Calculated properties

AlGa2BN4 (space group Amm2) | PBE (remark: doubtful: the cell and its end members may not have kept one structure) | mixing energy relative to AlB3N4 and AlGa3N4 in the Amm2 structure 145.2 meV/atom